First-principles data

| Crystal | System | Method | Remark | Result |
|---|---|---|---|---|
| the gas-phase reaction MoCl4(NCMe)2 → MoCl3(NCMe)2 + Cl | NCMe: acetonitrile | a collision-limit estimate on r2SCAN-D4//PBE0-D3(BJ) | not checked against measurements; a ground state's spin is unsure | upper bound on log10(k∞/s⁻¹) at 200 °C -16.1; upper bound on log10(k∞/s⁻¹) at 300 °C -10.3; upper bound on log10(k∞/s⁻¹) at 400 °C -6.3 |
| gas-phase reaction GeCl2(OiPr)2 → GeCl(OiPr)2 + Cl | - | a collision-limit estimate on ωB97M(2)//PBE0-D3(BJ) | not checked against measurements | upper bound on log10(k∞/s⁻¹) at 200 °C -26.1; upper bound on log10(k∞/s⁻¹) at 300 °C -18.5; upper bound on log10(k∞/s⁻¹) at 400 °C -13.2 |
| the gas-phase reaction GeCl2(OiPr)2 → GeCl2(OiPr) + OiPr | - | a collision-limit estimate on ωB97M(2)//PBE0-D3(BJ) | not checked against measurements | upper bound on log10(k∞/s⁻¹) at 200 °C -21.4; upper bound on log10(k∞/s⁻¹) at 300 °C -14.1; upper bound on log10(k∞/s⁻¹) at 400 °C -8.9 |
| gas-phase reaction AlCl2(NC4H8) → AlCl2 + NC4H8 | NC4H8: pyrrolidino | a collision-limit estimate on r2SCAN-D4//PBE0-D3(BJ) | not checked against measurements | upper bound on log10(k∞/s⁻¹) at 200 °C -19.3; upper bound on log10(k∞/s⁻¹) at 300 °C -12.5; upper bound on log10(k∞/s⁻¹) at 400 °C -7.7 |
| gas-phase reaction Pt(guan)2 → Pt(guan) + guan | guan: N,N'-diisopropyl-2-dimethylamidoguanidinato | a collision-limit estimate on r2SCAN-D4//PBE0-D3(BJ) | not checked against measurements | upper bound on log10(k∞/s⁻¹) at 200 °C -25.7; upper bound on log10(k∞/s⁻¹) at 300 °C -17.3; upper bound on log10(k∞/s⁻¹) at 400 °C -11.4 |
| gas-phase reaction Ti(SiMe3)Cl3 → TiCl3 + SiMe3 | - | a collision-limit estimate on ωB97M-V//PBE0-D3(BJ) | not checked against measurements | upper bound on log10(k∞/s⁻¹) at 200 °C -0.7; upper bound on log10(k∞/s⁻¹) at 300 °C 2.8; upper bound on log10(k∞/s⁻¹) at 400 °C 5.2 |
| gas-phase reaction SnH3F → SnH3 + F | - | a collision-limit estimate on ωB97M-V//PBE0-D3(BJ) | not checked against measurements | upper bound on log10(k∞/s⁻¹) at 200 °C -37.0; upper bound on log10(k∞/s⁻¹) at 300 °C -27.6; upper bound on log10(k∞/s⁻¹) at 400 °C -21.0 |
| gas-phase reaction MoCl3(OH)2 → MoCl2(OH)2 + Cl | - | a collision-limit estimate on CCSD(T)//PBE0-D3(BJ) | not checked against measurements | upper bound on log10(k∞/s⁻¹) at 200 °C -8.9; upper bound on log10(k∞/s⁻¹) at 300 °C -4.4; upper bound on log10(k∞/s⁻¹) at 400 °C -1.2 |
| the gas-phase reaction InH(NMe2)2 → In(NMe2)2 + H | - | a collision-limit estimate on ωB97M(2)//PBE0-D3(BJ) | not checked against measurements | upper bound on log10(k∞/s⁻¹) at 200 °C -16.2; upper bound on log10(k∞/s⁻¹) at 300 °C -10.5; upper bound on log10(k∞/s⁻¹) at 400 °C -6.5 |
| gas-phase reaction AlH2(NiPr2) → AlH2 + NiPr2 | - | a collision-limit estimate on r2SCAN-D4//PBE0-D3(BJ) | not checked against measurements | upper bound on log10(k∞/s⁻¹) at 200 °C -20.5; upper bound on log10(k∞/s⁻¹) at 300 °C -13.6; upper bound on log10(k∞/s⁻¹) at 400 °C -8.8 |
| gas-phase reaction Ti(MeCp)Cl3 → Ti(MeCp)Cl2 + Cl | - | a collision-limit estimate on PBE0-D3(BJ) | not checked against measurements | upper bound on log10(k∞/s⁻¹) at 200 °C -20.8; upper bound on log10(k∞/s⁻¹) at 300 °C -14.2; upper bound on log10(k∞/s⁻¹) at 400 °C -9.5 |
| gas-phase reaction SiMe3(OH) → SiMe3 + OH | - | a collision-limit estimate on ωB97M-V//PBE0-D3(BJ) | not checked against measurements | upper bound on log10(k∞/s⁻¹) at 200 °C -42.9; upper bound on log10(k∞/s⁻¹) at 300 °C -32.3; upper bound on log10(k∞/s⁻¹) at 400 °C -24.9 |
| gas-phase reaction InCl3(NCMe) → InCl3 + MeCN | NCMe: acetonitrile | a collision-limit estimate on ωB97M-V//PBE0-D3(BJ) | not checked against measurements | upper bound on log10(k∞/s⁻¹) at 200 °C 7.1; upper bound on log10(k∞/s⁻¹) at 300 °C 8.8; upper bound on log10(k∞/s⁻¹) at 400 °C 10.0 |
| gas-phase reaction TaF4(NHtBu) → TaF4 + NHtBu | - | a collision-limit estimate on r2SCAN-D4//PBE0-D3(BJ) | not checked against measurements | upper bound on log10(k∞/s⁻¹) at 200 °C -20.8; upper bound on log10(k∞/s⁻¹) at 300 °C -13.7; upper bound on log10(k∞/s⁻¹) at 400 °C -8.7 |
| the gas-phase reaction GeHMe3 → GeHMe2 + Me | - | a collision-limit estimate on CCSD(T)//PBE0-D3(BJ) | not checked against measurements | upper bound on log10(k∞/s⁻¹) at 200 °C -18.2; upper bound on log10(k∞/s⁻¹) at 300 °C -11.8; upper bound on log10(k∞/s⁻¹) at 400 °C -7.2 |
| gas-phase reaction MoOCl4 → MoCl4 + O | - | a collision-limit estimate on CCSD(T)//PBE0-D3(BJ) | not checked against measurements | upper bound on log10(k∞/s⁻¹) at 200 °C -32.8; upper bound on log10(k∞/s⁻¹) at 300 °C -24.0; upper bound on log10(k∞/s⁻¹) at 400 °C -17.9 |
| the gas-phase reaction Hf(CH2tBu)Cl3 → HfCl3 + CH2tBu | - | a collision-limit estimate on r2SCAN-D4//PBE0-D3(BJ) | not checked against measurements | upper bound on log10(k∞/s⁻¹) at 200 °C -12.3; upper bound on log10(k∞/s⁻¹) at 300 °C -6.7; upper bound on log10(k∞/s⁻¹) at 400 °C -2.8 |
| gas-phase reaction WF5(NEtMe) → WF5 + NEtMe | - | a collision-limit estimate on ωB97M(2)//PBE0-D3(BJ) | not checked against measurements | upper bound on log10(k∞/s⁻¹) at 200 °C -14.3; upper bound on log10(k∞/s⁻¹) at 300 °C -8.2; upper bound on log10(k∞/s⁻¹) at 400 °C -4.0 |
| gas-phase reaction WPhF5 → WF5 + Ph | - | a collision-limit estimate on r2SCAN-D4//PBE0-D3(BJ) | not checked against measurements | upper bound on log10(k∞/s⁻¹) at 200 °C -8.1; upper bound on log10(k∞/s⁻¹) at 300 °C -3.2; upper bound on log10(k∞/s⁻¹) at 400 °C 0.2 |
| gas-phase reaction SnMe2(NMe2)2 → SnMe2(NMe2) + NMe2 | - | a collision-limit estimate on PBE0-D3(BJ) | not checked against measurements | upper bound on log10(k∞/s⁻¹) at 200 °C -6.1; upper bound on log10(k∞/s⁻¹) at 300 °C -1.5; upper bound on log10(k∞/s⁻¹) at 400 °C 1.6 |
| gas-phase reaction BH2Et → BH2 + Et | - | a collision-limit estimate on PBE0-D3(BJ) | not checked against measurements | upper bound on log10(k∞/s⁻¹) at 200 °C -27.2; upper bound on log10(k∞/s⁻¹) at 300 °C -19.1; upper bound on log10(k∞/s⁻¹) at 400 °C -13.5 |
| the gas-phase reaction LaCp2(NEtMe) → LaCp2 + NEtMe | - | a collision-limit estimate on PBE0-D3(BJ) | not checked against measurements | upper bound on log10(k∞/s⁻¹) at 200 °C -16.2; upper bound on log10(k∞/s⁻¹) at 300 °C -10.1; upper bound on log10(k∞/s⁻¹) at 400 °C -5.8 |
| gas-phase reaction Ru(CO)4(OH2) → Ru(CO)4 + H2O | - | a collision-limit estimate on CCSD(T)//PBE0-D3(BJ) | not checked against measurements; at the collision or kT/h limit | upper bound on log10(k∞/s⁻¹) at 200 °C 13.0; upper bound on log10(k∞/s⁻¹) at 300 °C 13.1 |
| gas-phase reaction Sb(NMe2) → Sb + NMe2 | - | a collision-limit estimate on CCSD(T)//PBE0-D3(BJ) | not checked against measurements; a ground state's spin is unsure | upper bound on log10(k∞/s⁻¹) at 200 °C -3.7; upper bound on log10(k∞/s⁻¹) at 300 °C -0.3; upper bound on log10(k∞/s⁻¹) at 400 °C 2.1 |
| gas-phase reaction YCp2(iPr) → YCp2 + iPr | - | a collision-limit estimate on ωB97M-V//PBE0-D3(BJ) | not checked against measurements | upper bound on log10(k∞/s⁻¹) at 200 °C -9.0; upper bound on log10(k∞/s⁻¹) at 300 °C -4.0; upper bound on log10(k∞/s⁻¹) at 400 °C -0.4 |
| the gas-phase reaction [Sc(iPr)3]2 → 2 Sc(iPr)3 | - | a collision-limit estimate on ωB97M(2)//PBE0-D3(BJ) | not checked against measurements | upper bound on log10(k∞/s⁻¹) at 200 °C -0.9; upper bound on log10(k∞/s⁻¹) at 300 °C 2.9; upper bound on log10(k∞/s⁻¹) at 400 °C 5.6 |
| gas-phase reaction Ca(nacnac)2 → Ca(nacnac) + nacnac | nacnac: N,N'-dimethyl-2,4-pentanediiminato | a collision-limit estimate on r2SCAN-D4//PBE0-D3(BJ) | not checked against measurements | upper bound on log10(k∞/s⁻¹) at 200 °C -24.2; upper bound on log10(k∞/s⁻¹) at 300 °C -16.3; upper bound on log10(k∞/s⁻¹) at 400 °C -10.8 |
| the gas-phase reaction YCl3(OMe2) → YCl3 + Me2O | - | a collision-limit estimate on ωB97M(2)//PBE0-D3(BJ) | not checked against measurements | upper bound on log10(k∞/s⁻¹) at 200 °C 1.8; upper bound on log10(k∞/s⁻¹) at 300 °C 4.6; upper bound on log10(k∞/s⁻¹) at 400 °C 6.5 |
| gas-phase reaction Sb(nPr)3 → Sb(nPr)2 + nPr | - | a collision-limit estimate on CCSD(T)//PBE0-D3(BJ) | not checked against measurements | upper bound on log10(k∞/s⁻¹) at 200 °C -5.9; upper bound on log10(k∞/s⁻¹) at 300 °C -1.3; upper bound on log10(k∞/s⁻¹) at 400 °C 2.0 |
| the gas-phase reaction [TaI5]2 → 2 TaI5 | - | a collision-limit estimate on r2SCAN-D4//PBE0-D3(BJ) | not checked against measurements; at the collision or kT/h limit | upper bound on log10(k∞/s⁻¹) at 200 °C 13.0; upper bound on log10(k∞/s⁻¹) at 300 °C 13.1 |
| gas-phase reaction Bi(OSiMe3)3 → Bi(OSiMe3)2 + OSiMe3 | - | a collision-limit estimate on r2SCAN-D4//PBE0-D3(BJ) | not checked against measurements | upper bound on log10(k∞/s⁻¹) at 200 °C -16.7; upper bound on log10(k∞/s⁻¹) at 300 °C -10.1; upper bound on log10(k∞/s⁻¹) at 400 °C -5.5 |
| the gas-phase reaction GaH2(OtBu) → GaH(OtBu) + H | - | a collision-limit estimate on PBE0-D3(BJ) | not checked against measurements | upper bound on log10(k∞/s⁻¹) at 200 °C -17.9; upper bound on log10(k∞/s⁻¹) at 300 °C -11.9; upper bound on log10(k∞/s⁻¹) at 400 °C -7.6 |